Computed values

rhombohedral caesium hexachloroniobate(V) (CsNbCl₆) (space group No. 166), Zr_Nb defect, site fraction 1/4 by vdW-DF → net spin magnetisation per cell 0.974 Bohr magnetons, largest local magnetic moment (spin contribution) 0.118 Bohr magnetons
Zr3Ti2Pt3 (space group P63/mcm), neutral Zr interstitial, 32-atom cell by LDA → D(E) averaged from about 0.4 eV below to about 0.4 eV above EF 1.094 states/eV per atom
orthorhombic Hf₆In₅Sb (space group No. 65), (010) slab, 13.2 Å thick film by mBEEF → work function φ 4.0 eV
rhombohedral BaTa₂As₂O₁₁ (space group No. 166) by MACE-MPA-0+D3(BJ) (machine-learned potential) → elastic stiffness constant C44 42.61 GPa, ν (Hill average) 0.264
orthorhombic copper(II) metasilicate (CuSiO₃) (space group No. 51), Te_Cu defect, site fraction 1/8 by optB86b-vdW+U (remark: not the ground state) → net spin magnetisation per cell 5 Bohr magnetons, largest local magnetic moment (spin contribution) 0.762 Bohr magnetons
monoclinic Ga₅AlP₄As₂ (space group No. 8), (010) slab, 11.7 Å thick film by r²SCAN → EA 4.2 eV
monoclinic YLuBi₂O₈ (space group No. 5) by HSE06 → compression modulus 143 GPa
tetragonal Hg₆S₂Se₃Te (space group No. 115), neutral V_S defect, relative to the pure elements, supercell of 24 atoms by r²SCAN → E_f 1.0 eV
triclinic Zn₂CuAl₂Te₆ (space group No. 1) by r²SCAN → formation energy per atom -0.4 eV per atom
monoclinic Ba₄ZnHgO₆ (space group No. 9) by GGA-PBEsol → formation energy referenced to the C2/c phases of Ba₂ZnO₃ and Ba₂HgO₃ 9.049 meV per atom
rhombohedral TlGaF₆ (space group No. 148), Zn_Ga defect, site fraction 1/4 by r²SCAN → lattice parameter a 5.114 angstrom, cell length c 14.18 angstrom, mean distance between the dopant and its 6 nearest neighbours 1.935 angstrom, relative variation of the volume per atom 0.419 %
orthorhombic ScZrZn₂ (space group No. 63), (010) slab, 14.0 Å thick film by BEEF-vdW → computed energy band gap 0.0 eV